Computed values

| Formula | Space group | Case | Method | Result |
|---|---|---|---|---|
| TlMg2Li | Fm-3m | (1 0 0) surface plane, LiTl-terminated, with 2 Mg beneath and, on the other side, terminated by 2 Mg, with LiTl beneath | r2SCAN | avg. surface energy γs 0.73 J/m^2; mean tensile surface stress τ (in-plane average) 1.6 N/m |
| Al6AgSr | P4/mmm | (0 0 1) surface plane, Sr-terminated, with Al beneath and, on the other side, Al-terminated, with 2 Al beneath | r2SCAN | avg. surface energy γs 1.13 J/m^2; mean tensile surface stress τ (in-plane average) 1.2 N/m |
| Al10Ba7 | R-3m | (01-12) surface plane, Ba-terminated, with Ba and Al beneath and, on the other side, Ba-terminated, with Al beneath | r2SCAN | avg. surface energy γs 0.61 J/m^2; mean tensile surface stress τ (in-plane average) 0.6 N/m |
| Cu2SrSi | R-3m | (0001) surface plane, Sr-terminated, with Cu beneath and, on the other side, Cu-terminated, with Si beneath | r2SCAN | avg. surface energy γs 0.88 J/m^2; mean tensile surface stress τ (in-plane average) 0.5 N/m |
| In3Ni2Y3 | P-62m | (11-21) surface plane, In-terminated, with Y beneath and, on the other side, terminated by 2 Ni, with 2 Y beneath | r2SCAN | avg. surface energy γs 1.11 J/m^2; mean tensile surface stress τ (in-plane average) 0.7 N/m |
| Ba5Mg18Si13 | P-62m | (21-30) surface, ending in BaSi over BaMg and, on the other side, ending in BaMg over Si | r2SCAN | avg. surface energy γs 0.94 J/m^2; mean tensile surface stress τ (in-plane average) 0.5 N/m |
| GaCuIrNi | F-43m | (1 1 1) surface plane, Ga-terminated, with Ir beneath and, on the other side, Ni-terminated, with Cu beneath | r2SCAN | avg. surface energy γs 2.13 J/m^2; mean tensile surface stress τ (in-plane average) 1.1 N/m |
| CaCTeO5 | Pbca | (0 1 0) surface plane, O-terminated, with Ca beneath and, on the other side, O-terminated, with Te beneath | r2SCAN | avg. surface energy γs 0.57 J/m^2; height of occupied surface states above the valence-band maximum (VBM) 0.45 eV; energy of the lowest unoccupied surface state below the CBM 0.72 eV; mean tensile surface stress τ (in-plane average) 0.8 N/m |
| Sn2ZnBeAs4 | I-42m | (1 1 0) surface plane, As-terminated, with 2 Sn beneath and, on the other side, BeZnAs2-terminated, with As beneath | r2SCAN | avg. surface energy γs 0.88 J/m^2; mean tensile surface stress τ (in-plane average) 0.6 N/m |
| Ti4Zn3Ga | Pmmm | (001) surface, ending in TiGa over TiZn and, on the other side, ending in TiZn over TiZn and TiZn | r2SCAN | avg. surface energy γs 1.75 J/m^2; mean tensile surface stress τ (in-plane average) 2.1 N/m |
| Al8Cr4Dy | I4/mmm | (1 0 1) surface plane, DyCr2Al2-terminated, with Al beneath and, on the other side, Al-terminated, with Al and Cr2Al2 beneath | r2SCAN | avg. surface energy γs 1.64 J/m^2; mean tensile surface stress τ (in-plane average) 0.3 N/m |
| AgPt5Si | P4/mmm | (0 0 1) surface plane, PtAg-terminated, with 2 Pt beneath and, on the other side, terminated by 2 Pt, with Si beneath | r2SCAN | avg. surface energy γs 1.59 J/m^2; mean tensile surface stress τ (in-plane average) 3.6 N/m |
| InY3O | Ama2 | (0 1 1) surface plane, terminated by half a layer of Y, with Y and In beneath and, on the other side, terminated by half a layer of Y, with In beneath | r2SCAN+rVV10 | avg. surface energy γs 1.24 J/m^2; mean tensile surface stress τ (in-plane average) 0.4 N/m |
| C14 Laves phase Co2Ta | - | (0001) surface plane, terminated by 3 Co, with Ta beneath and, on the other side, Ta-terminated, with Co beneath | r2SCAN | avg. surface energy γs 2.87 J/m^2; mean tensile surface stress τ (in-plane average) 1.8 N/m |
| Al2SrH2 | P-3m1 | (10-11) surface plane, H-terminated, with H beneath and, on the other side, Al-terminated, with Sr beneath | r2SCAN | avg. surface energy γs 0.85 J/m^2; mean tensile surface stress τ (in-plane average) 0.7 N/m |
| famatinite Cu3SbS4 | - | (1 1 0) surface plane, terminated by half a layer of S, with 2 Cu beneath and, on the other side, terminated by half a layer of S, with CuSbS2 beneath | r2SCAN | avg. surface energy γs 0.41 J/m^2; mean tensile surface stress τ (in-plane average) 0.5 N/m |
| Ba3In2Al3 | P63/mmc | (10-11) surface, ending in BaAl over Ba and, on the other side, ending in Ba over In | r2SCAN | avg. surface energy γs 0.62 J/m^2; mean tensile surface stress τ (in-plane average) 0.1 N/m |
| B2 PtSc | Pm-3m | (1 1 1) surface plane, Sc-terminated, with Pt beneath and, on the other side, Pt-terminated, with Sc beneath | r2SCAN | avg. surface energy γs 1.50 J/m^2; mean tensile surface stress τ (in-plane average) 2.0 N/m |
| C15 Fe2Lu | - | (1 0 0) surface plane, Lu-terminated, with 2 Fe beneath and, on the other side, terminated by 2 Fe, with Lu beneath | r2SCAN | avg. surface energy γs 1.82 J/m^2; mean tensile surface stress τ (in-plane average) 1.0 N/m |
| GaCo7 | Fm-3m | (1 1 1) surface plane, terminated by 4 Co, with Co3Ga beneath and, on the other side, Co3Ga-terminated, with 4 Co beneath | r2SCAN | avg. surface energy γs 2.11 J/m^2; mean tensile surface stress τ (in-plane average) 3.4 N/m |
| Hf3SiO8 | P-43m | (1 0 0) surface plane, terminated by 2 O, with HfSi beneath and, on the other side, terminated by 2 O, with 2 Hf beneath | r2SCAN | avg. surface energy γs 1.63 J/m^2; height of occupied surface states above the valence-band maximum (VBM) 0.37 eV; energy of the lowest unoccupied surface state below the CBM 0.32 eV; mean tensile surface stress τ (in-plane average) 6.2 N/m |
| Nb3P | I-4 | (101) surface, ending in half a plane of Nb over NbP and, on the other side, ending in half a plane of Nb over P | r2SCAN | avg. surface energy γs 2.35 J/m^2; mean tensile surface stress τ (in-plane average) 1.8 N/m |
| Bi4RhLa2 | P-4m2 | (0 0 1) surface plane, terminated by 2 Bi, with La beneath and, on the other side, La-terminated, with Bi beneath | r2SCAN+rVV10 | avg. surface energy γs 0.82 J/m^2; mean tensile surface stress τ (in-plane average) 0.0 N/m |
| Y3GaS | Cmcm | (001) surface, ending in YGa over Y and, on the other side, ending in Y over S | r2SCAN+rVV10 | avg. surface energy γs 1.26 J/m^2; mean tensile surface stress τ (in-plane average) 0.7 N/m |